Density, by material and method

Tutton salt Tl2Mn(SO4)2·6H2O: calculated: r2SCAN+U+rVV10 3.8 g/cm³ | expt.: 3.685 g/cm³ (Tutton salt (schönite type), single crystal, 293 K)
tetragonal YSi2: calculated: r²SCAN 4.187 g/cm³; GGA-PBEsol 4.292 g/cm³; r2SCAN+rVV10 4.21 g/cm³ | expt.: 4.39 g/cm³ (tetragonal, theoretical density)
Cu3AsSe4 (I-42m): calculated: r²SCAN 5.64 g/cm³; HSE 5.57 g/cm³; r2SCAN+rVV10 5.72 g/cm³; GGA-PBE 5.427 g/cm³; GGA-PBEsol 5.732 g/cm³; HSEsol 5.8 g/cm³; LDA 5.912 g/cm³ | expt.: 5.61 g/cm³; 5.74 g/cm³ (298 K, pycnometric)
LaSmSiO5 (P21/c): calculated: r²SCAN 5.82 g/cm³; r2SCAN+rVV10 5.99 g/cm³ | expt.: 6.1 g/cm³ (solid solution)